Calculated properties

At the r²SCAN level, Na5Pr4Ge4O16F [I-4, no. 82] shows a highest linear electro-optical (Pockels) coefficient of 0.75 pm/V, a maximum n³r of 4.24 pm/V and a highest n³r normalized by the relative permittivity in the field direction of 0.26 pm/V.